First-principles data

| Compound | Symmetry | System | Functional | Remark | Result |
|---|---|---|---|---|---|
| AlGaMgO4 | Cm, #8 | neutral Al vacancy (V_Al) (6-fold site), periodic cell with 28 atoms | HSE06 | - | calculated max. energy gap near EF 2.778 eV; calculated energy of the lowest unoccupied state relative to the highest occupied state 0.185 eV; total spin magnetic moment of the cell 3 μB; maximum local spin moment 0.688 μB |
| Pb3SSe2 | C2/c, #15 | (010) surface plane, 19.2 Å thick layer | PBEsol | doubtful: the gap is so narrow that the bands may be crossed or inverted | calculated band gap Eg 0.1 eV |
| Ag2ThRb2Se4 | C2/m, #12 | Sb replacing Se (Sb_Se) (4-fold site), Sb doping level: 8.33% | MS0 | doubtful: the moment doesn't fit the electron count, so bands are partly filled on this k-mesh | total spin magnetic moment of the cell 0.667 μB; maximum local spin moment 0.114 μB |
| Rh3TiSc2 | P4/mmm, #123 | (101) surface plane, 11.9 Å thick layer | PBEsol | - | workfunction 3.6 eV |
| BaZnGe3 | I4mm | - | PET-OMat-S (machine-learned potential) | - | minimum optical phonon frequency ω_min at the Γ point (imaginary modes negative) 79.53 cm^-1 |
| In4AuAgYb2 | Amm2, #38 | - | PBEsol | - | mean atomic volume 23 Å3/atom |
| SnAuPd4As2 | Immm, #71 | - | LDA | - | near-Fermi-level density of states (DOS, window half-width ≈ 0.4 eV) 0.468 states/eV per atom |
| In4Al3P4As3 | P1 | neutral P-on-In antisite (site 4 of 4), 28-atom cell, from the pure elements | r2SCAN | - | defect formation enthalpy ΔHf 2.7 eV |
| V7Ge | Pm-3, #200 | Al replacing Ge (Al_Ge), substituted fraction x = 1/4 | r2SCAN+D3(BJ)-ATM | - | near-Fermi-level density of states (DOS, window half-width ≈ 0.4 eV) 1.009 states/eV per atom |
| ZnWNb6 | I4/mmm, #139 | - | r2SCAN+SOC | - | near-Fermi-level density of states (DOS, window half-width ≈ 0.4 eV) 0.958 states/eV per atom |
| Ir3PtGa4 | P4/mmm | - | PBEsol | - | mean atomic volume 14 Å3/atom |
| Co4IrRu | Amm2, #38 | (010) surface plane, 3.9 Å thick layer | PBEsol | - | average nearest-neighbour interatomic distance 2.370 Å; slab thickness between the outermost nuclei 2.593 Å; shortest interatomic contact 2.276 Å |
| NpO2F2 | R-3m, #166 | sheet, number of layers: 1 | HSE06+D3(BJ) | - | net spin moment 0.2 μB/atom |
| Y6BSe3S2 | C2/m, #12 | (010) surface plane, 17.6 Å thick layer | MVS | - | workfunction 2.3 eV |
| Ga2IrCr | Fm-3m, #225 | - | PET-OMat-S (machine-learned potential) | - | minimum optical phonon frequency ω_min at the Γ point (imaginary modes negative) 124.3 cm^-1 |
| AlNaP2S6 | Fdd2, #43 | Br replacing S (Br_S) (site 2 of 3), substituted fraction x = 1/24 | LDA | - | total spin magnetic moment of the cell 1 μB; maximum local spin moment 0.350 μB |
| Cd3HgSe2Te2 | Pm | Sb substituting for Se (next to 3 Cd and 1 Hg), 1 in 8 | HSE06 | - | substitution energy 2.1 eV |
| CsTlCu2Cl4 | I222 | (010) surface, 4.0 Å film | PBEsol | - | EA 2.5 eV |
| Zn2CdMgO4 | I-4m2, #119 | (100) surface plane, 8.8 Å thick layer | HSEsol | - | calculated band gap Eg 2.0 eV |
| ordered GaAs0.625Sb0.375 | Pmm2, #25 | neutral antisite As on the Ga sublattice (As_Ga) (site 1 of 6), vs. pure elements, 32 atoms/cell | r2SCAN | - | defect formation enthalpy ΔHf 2.0 eV |
| CdBeO2 | I-42d, #122 | N replacing O (N_O), N doping level: 12.5% | optB86b-vdW | - | calculated energy of the lowest unoccupied state relative to the highest occupied state 0.169 eV |
| SrCaRhGa | - | (11-20) film, about 11 Å thick (on the ordered crystal's own axes), with Al for the outermost Ga | PBEsol | - | workfunction 3.1 eV |
| Bi2Sn2Cu3Au | P3m1, #156 | neutral antisite Sn on the Au sublattice (Sn_Au), periodic cell with 32 atoms | PBEsol | - | near-Fermi-level density of states (DOS, window half-width ≈ 0.4 eV) 0.381 states/eV per atom |
| Sr4Ba3 | I4/mmm, #139 | (101) surface plane, 14.2 Å thick layer | HSE06 | - | near-Fermi-level density of states (DOS, window half-width ≈ 0.2 eV) 1.255 states/eV per atom |
| KNbO3 | Amm2 | - | HSE06 | doubtful | mh* (harmonic average over directions) 1.540 m0 |
| MnRb2Se2 | Ibam, #72 | - | r2SCAN+rVV10 | not the ground state | maximum local spin moment 4.429 μB |
| ordered Ba1.5Ca0.5Mg | P4/mmm, #123 | (110) surface plane, 9.0 Å thick layer | HISS+SOC | - | near-Fermi-level density of states (DOS, window half-width ≈ 0.2 eV) 1.155 states/eV per atom |
| InRuZr | Cmcm, #63 | - | OFR2 | doubtful: it includes the strain energy of another functional's geometry | ΔEf -0.4 eV/atom |
| Ni2CoMo | I4/mmm, #139 | (100) surface plane, 8.7 Å thick layer | r2SCAN | - | workfunction 4.7 eV |
| SrNi2Ga2 | - | (101) film, about 12 Å thick (on the ordered crystal's own axes), with Si for the outermost Ga | HISS+SOC | - | calculated band gap Eg 0.0 eV |
| Ti4Zr3As4 | Immm, #71 | Ge replacing As (Ge_As) (8-fold site), Ge doping level: 25% | HSE06 | - | near-Fermi-level density of states (DOS, window half-width ≈ 0.4 eV) 0.462 states/eV per atom |
| AgYCaS3 | P21/m, #11 | (100) surface plane, 21.9 Å thick layer | HSE06 | - | calculated band gap Eg 1.7 eV |